Simulation summary

A C atom (in C4H9O; bonded to 3 H and C; one of 3 alike) of reacted tBuOH (split into C4H9O (on Si) and H (on Ge)) on H:Si0.5Ge0.5(100)-(2×1) with both atoms of every dimer singly H-terminated (coverage 0.82 per nm²) was studied in r²SCAN ΔSCF on r²SCAN+rVV10 geometries (remark: one random arrangement of the alloy; other products may be lower), where its C 1s BE (vs. E_vac of the adsorbate-free surface, one-point calibration to experiment) equals 289.49 eV.

the surface reaction CHCHC* → CHC* + CH* on η2 CuAl(001) (Al/Cu termination, b < c < a setting) was studied in harmonic transition-state theory on rev-vdW-DF2 (remark: this method missed its lab check on barriers; the surface itself rearranges; a much lower path may exist), where its log10 of the forward rate constant in s⁻¹ at 200 °C equals -3.4, its log10 of the forward rate constant in s⁻¹ at 300 °C equals -0.5, its log10 of the forward rate constant in s⁻¹ at 400 °C equals 1.5 and its log10 of the reverse rate coefficient in s⁻¹ per surface site at 300 °C, for unit coverages of the reacting species equals 2.2.